First-principles data

compound	symmetry	system	theory	remark	result
amorphous phase of In-Ga-Zn-O with 3:1:1 cation stoichiometry	-	O atom (bonded to 4 In at 2.05 to 2.22 Å), defect-free, melt-quenched sample 7	r2SCAN with semicore states	such values missed their lab check; a learned potential made the glass	quadrupole coupling C_Q of ¹⁷O -2.43 MHz
an extra Ni atom in amorphous La2Hf2O7	-	charge +1, Fermi level at mid-gap, mean over cells' lowest sites	HSE06 on r2SCAN geometries	not checked against measurements; a learned potential made the glass	solution energy (against a free Ni atom) -3.04 eV
a-CaMgSi₂O₆	-	one He atom, deepest energy well in a single cell, centered 2.9 Å from the closest atom of the undisturbed matrix, with a closest contact of 2.91 Å between He and O	rev-vdW-DF2 on r2SCAN+rVV10 geometries	not checked against measurements; a learned potential made the glass	solution energy (from the free gas, negative if bound) -0.04 eV
a Si dangling bond (backed by three N) near the interface of SiO2 on Si3N4	-	6.8 Å into the amorphous Si3N4 from interface 1, total charge 0, reaction: Si-H → bare Si + H on a nearby anion	r2SCAN + harmonic transition-state theory	one path at one site in one model; only H's modes are counted, with one too many at the saddle; no tunnelling; not checked against measurements	kinetic isotope effect on the forward rate, hydrogen over deuterium (at 125 °C) 0.9; kinetic isotope effect on the forward rate, hydrogen over deuterium (at 400 °C) 1.0; kinetic isotope effect on the reverse rate, hydrogen over deuterium (at 125 °C) 1.6; kinetic isotope effect on the reverse rate, hydrogen over deuterium (at 400 °C) 1.3
α-cristobalite SiO2(101) with 4.9 single silanols per nm²	-	reaction O-Sn(tBu)(NMe2)2* + NH3 → O-Sn(tBu)(NH2)(NMe2)* + HNMe2 (co-reactant's ligand exchange; following O-H* + Sn(tBu)(NMe2)3 → O-Sn(tBu)(NMe2)2* + HNMe2; the grafted Sn is bonded to one O of the surface), 1.63 nm² cell	transition-state theory on rev-vdW-DF2//r2SCAN+rVV10	r2SCAN+rVV10 missed its lab check on barriers; a lower path may exist	log10 of the rate constant of crossing the barrier in s⁻¹ (from the adsorbed state, 300 °C) 5.0; log10 of the rate constant of crossing the barrier in s⁻¹ (from the adsorbed state, 400 °C) 6.0
elementary step Co(CH₂CHCH₂)(CO)₃* → Co(CH₂CHCH)(CO)₃* + H* on CoSi₂(111) (Si termination) with N(CH₃)₂ pre-adsorbed at 2.7 per nm²	-	1.49 nm² of surface per periodic cell	r2SCAN+rVV10//rev-vdW-DF2	the same calculation in rev-vdW-DF2 missed its lab check on clean surfaces' barriers	activation barrier from the adsorbed reactant 0.21 eV
GaN	No. 186	Co_Ga at the perfect basal screw dislocation, Burgers vector 1/3⟨11-20⟩, line along ⟨11-20⟩, core structure: shuffle set, in the middle of a six-membered ring, one defect per 12.7 Å of line	HSE06 on r2SCAN geometries	not checked against measurements	most stable charge state (at the core, Fermi level at mid-gap) -1 e; most stable charge state (in the bulk, Fermi level at mid-gap) -1 e; transition level above the bulk valence band (+1/0, at the core) 0.68 eV; transition level above the bulk valence band (0/-1, at the core) 1.30 eV; transition level above the bulk valence band (+1/0, in the bulk) 0.08 eV; transition level above the bulk valence band (0/-1, in the bulk) 1.48 eV
AlN(10-10), with one OH on each top Al and one H on each top N	-	F atom (bonded to W, and to Al of the surface; accepting an H bond from N) of intact adsorbed WF6, coverage 1.08 per nm²	PBEsol ΔSCF on r2SCAN+rVV10 geometries	its lab check passed, but had no case like this; the surface is metastable, as it has a lower form; partly dissociated, with a bond stretched by over 18%; at best metastable, as a reacted form is lower; a bond of the surface opens	core-level F 1s binding energy (from the vacuum level of the adsorbate-free surface, calibrated to one measured line) 690.80 eV
Al(CH₃)₃ adsorbed on an Al₃Sc(111) surface terminated by aluminum and scandium and already carrying 3.0 cyclopentadienyl ligands per square nanometer	-	2.03 nm² of surface per periodic cell	optB88-vdW//rev-vdW-DF2	the same calculation in rev-vdW-DF2 missed its lab check on clean surfaces; the surface itself rearranges; may include a further rebuilding of the surface	adsorption energy (negative if bound) -0.70 eV
Mo(110) surface with a 1/2 ML (2×1) oxygen overlayer in threefold sites	-	C atom (in C2H6N; bonded to 3 H and N; one of 2 alike) of reacted ZrCp(NMe2)3 (split into C9H17N2Zr (on Mo and O) and C2H6N (on Mo)), surface coverage 0.89 nm⁻²	r2SCAN ΔSCF on r2SCAN+rVV10 geometries	not checked against measurements; other products may be lower	core-level C 1s binding-energy shift (relative to C bonded to 3 H and N in gaseous ZrCp(NMe2)3, after adding the adsorbate-free surface's work function) -0.43 eV
hexagonal La2O3	P-3m1	Zr on La's site, charge -1	r2SCAN	such values missed their lab check, which had only other elements	initial-state La 3d binding-energy shift from the perfect crystal (one atom 3.5 Å from the defect's centre, the 3rd highest in value of 3 sorts there) -0.17 eV; initial-state La 3d binding-energy shift from the perfect crystal (one atom 3.5 Å from the defect's centre, the 2nd highest in value of 3 sorts there) -0.11 eV; initial-state La 3d binding-energy shift from the perfect crystal (mean over 2 atoms 3.5 Å from the defect's centre, the highest in value of 3 sorts there) -0.01 eV; initial-state La 3d binding-energy shift from the perfect crystal (one atom 3.8 Å from the defect's centre) -0.28 eV; initial-state La 3d binding-energy shift from the perfect crystal (mean over 2 atoms 3.9 Å from the defect's centre) -0.08 eV; initial-state La 3d binding-energy shift from the perfect crystal (mean over 2 atoms 4.0 Å from the defect's centre) -0.26 eV
amorphous phase of In-Ga-Zn-O with 1:1:4 cation stoichiometry	-	O atom (bonded to 1 Ga and 2 Zn; 2.70 Å from the defect) at an O vacancy holding one H (charge -1; as H on metal; the missing O was bonded to 1 In and 2 Zn; nearest metals Zn at 1.6 Å, Zn at 1.8 Å, In at 1.8 Å, In at 2.8 Å and Zn at 2.8 Å)	HSE06 on r2SCAN geometries	such values missed their lab check; a learned potential made the glass; metals trap two of the electrons, and in HSE06 such forms are almost never as stable as charge +1	quadrupole coupling C_Q of ¹⁷O 5.13 MHz
S in-diffusion at Si-terminated TaSi₂(101̄2)	-	S at 1.0 at./nm², from its strongest binding site on the surface to its strongest within 2.15 Å below it	r2SCAN+rVV10 + harmonic transition-state theory on rescaled rev-vdW-DF2 geometries and vibrations	not checked against measurements; a lower route may have been missed	log10 of the rate constant in s⁻¹ (200 °C) -55.9; log10 of the rate constant in s⁻¹ (300 °C) -43.9; log10 of the rate constant in s⁻¹ (400 °C) -35.5
bare rutile SnO2(110)	-	ordered monolayer of the amine C18H39N (R-NH2 → RNH2*, R = octadecyl), 4.66 molecules per nm², 2 per cell	BEEF-vdW on rev-vdW-DF2 geometries	this kind of calculation missed its lab check; sensitive to the slab's thickness; such changes were mostly too negative; not every molecule is bonded to the surface	change in work function on coating (the step in the vacuum level, with no band bending) -2.19 eV
H/Si(110) (H-capped everywhere but the reacting site)	-	gain peak (mostly the Si-H stretch of SiH bonded to three Si) in the infrared difference spectrum (after less before, reacting groups only, field normal to the surface, 20 cm-1 line width) of the step SnCl4(g) → SnCl3* + Cl* (at two bonded surface atoms (bare Si and bare Si)), cell covering 1.3 square nanometres	r2SCAN+rVV10	not checked against measurements; the product may have lower forms	infrared intensity gained (per cell, as that of one line of the same height) 10 km/mol
CHCCCHCO(ads) → CHCCCH(ads) + CO(ads) on Rh(100)	-	-	rev-vdW-DF2	this method missed its lab check	activation barrier from the adsorbed reactant 0.58 eV